{"compound": "monoclinic Zn₃Si₂GeP₆", "space_group": "C2, monoclinic", "method": "HSE06 hybrid DFT", "max. Γ phonon freq. (computed cell) [1/cm]": 502.1, "mixing enthalpy with respect to P4̄m2 ZnGeP₂ and P4̄m2 ZnSiP₂ [meV per atom]": -0.616}